Calculated properties

La3PdGa3Ge2 (10-10) surface [P-62m, #189], 18.8 Å film by r2SCAN+SOC => electron work function 2.49 eV
HfZrNb2N4 [P3m1, #156] by HSE06 => density of states within about 0.4 eV of the Fermi energy 0.178 states/eV per atom
Y2Ni2Ga [Immm], (010) surface, 5.3 Å film by PBEsol => surface energy 1.51 J m⁻²
Hf2TiTaN [P4/mmm], neutral Ta-on-Ti antisite, 30-atom cell by r2SCAN+SOC => density of states within about 0.4 eV of the Fermi energy 0.634 states/eV per atom